{"compound": "rhombohedral YOF", "system": "point defect Se_F", "method": "r²SCAN", "distance from the Se atom to its nearest neighbour, O (charge +5) [Å]": 1.76, "displacement of the Se atom from the lattice site (charge +5) [Å]": 2.25, "distance from the Se atom to its nearest neighbour, O (charge +3) [Å]": 1.89, "displacement of the Se atom from the lattice site (charge +3) [Å]": 2.16, "distance from the Se atom to its nearest neighbour, O (charge +1) [Å]": 1.89, "displacement of the Se atom from the lattice site (charge +1) [Å]": 0.66}